1. diamond cubic Si (Fd-3m), Te on Si's site next to interstitial O, charge +2, atom: Te with 4 Si at 2.57 to 2.63 Å and 1 O at 3.04 Å, part of the defect: HSE06 ΔSCF on r2SCAN geometries (remark: such values missed their lab check, which had only other elements; one k-point can split like atoms by about 0.3 eV) Te 3d binding energy minus that of tellurium substituting for silicon in charge state +2 -0.16 eV